Simulation summary

According to transition-state theory on HSE06-D3(BJ)//r2SCAN+rVV10, the reaction N-H* + Hf(MeCp)2Me(OMe) → N-Hf(MeCp)2(OMe)* + CH4 (Hf(MeCp)2Me(OMe) = methoxo(methyl)bis(methylcyclopentadienyl)hafnium) at a full inhibitor layer of butanal (bound by butanal → C4H8O*; 0.9 per nm²) on NH₂/NH-terminated amorphous Si₃N₄ (4.3 NH₂/nm², 4.3 NH/nm²) (lateral cell area 1.16 nm², under 10 Pa of gas) (remark: not checked against measurements; its edge-sharing tetrahedra may be unusually reactive; one patch of a glass that a learned potential made; the slab has a lower form; with estimated vibrations) has a Arrhenius activation energy of the reaction from the adsorbed state (250 °C) of 0.99 eV, a log10 of the rate constant of the reaction from the adsorbed state in s⁻¹ (250 °C) of 1.3, a log10 of the reverse rate constant in s⁻¹ (250 °C) of -4.3 and a log10 of the reaction probability per collision (250 °C) of -6.9.

According to transition-state theory on optB88-vdW//r2SCAN+rVV10, the reaction [C4H12NSi]* + Mo(C6H6)2 → [C4H12NSi]Mo(C6H6)* + C6H6 at a full inhibitor layer of bis(dimethylamino)dimethylsilane (bound by SiMe2(NMe2)2 + H* → SiC4H12N* + C2H7N; 2.1 per nm²) on OH-terminated amorphous SiO₂ (4.1 OH nm⁻²) (lateral cell area 1.45 nm², under 10 Pa of gas) (remark: not checked against measurements; from a constrained structure, not a true saddle; one patch of a glass that a learned potential made; the slab has a lower form; with estimated vibrations) has a Arrhenius activation energy of the reaction from the adsorbed state (250 °C) of 1.82 eV and a log10 of the rate constant of the reaction from the adsorbed state in s⁻¹ (250 °C) of -5.5.

According to transition-state theory on optB88-vdW//r2SCAN+rVV10, the reaction O-H* + PH3 → O-PH2* + H2 on OH-terminated amorphous HfO₂ (6.7 OH nm⁻²) (lateral cell area 1.19 nm², under 10 Pa of gas) (remark: r2SCAN+rVV10 missed its lab check on sticking probabilities; a lower path may exist; one patch of a glass that a learned potential made; with estimated vibrations) has a Arrhenius activation energy of the reaction from the adsorbed state (250 °C) of 2.40 eV, a log10 of the rate constant of the reaction from the adsorbed state in s⁻¹ (250 °C) of -11.6, a log10 of the reverse rate constant in s⁻¹ (250 °C) of -4.8 and a log10 of the reaction probability per collision (250 °C) of -21.8.

According to transition-state theory on r2SCAN+rVV10, the reaction RuCpEt(CO)2 → C9H9O2Ru* + H* (by C-H scission; RuCpEt(CO)2 = dicarbonyl(cyclopentadienyl)(ethyl)ruthenium) on Ru (0001), bare (lateral cell area 1.01 nm², under 10 Pa of gas) (remark: this method missed its lab check on sticking probabilities; a lower path may exist; with estimated vibrations) has a Arrhenius activation energy of the reaction from the adsorbed state (250 °C) of 0.06 eV, a log10 of the prefactor of the reaction from the adsorbed state in s⁻¹ (250 °C) of 12.9, a log10 of the rate constant of the reaction from the adsorbed state in s⁻¹ (250 °C) of 12.4, a log10 of the reverse rate constant in s⁻¹ (250 °C) of 6.6 and a log10 of the reaction probability per collision (250 °C) of 0.0.